DFT results

Compound & Symmetry & Case & Method & Electron affinity [eV] \\
\hline
HfSr$_{2}$Te$_{4}$ & Pbam, #55 & (010) surface, 19.7 Å film & DFT-LDA & 3.8 \\
InScS$_{2}$ & - & film with its surfaces parallel to the (11$\bar{2}$0) planes, about 7 Å thick (on the ordered crystal's own axes) & r2SCAN meta-GGA & 4.0 \\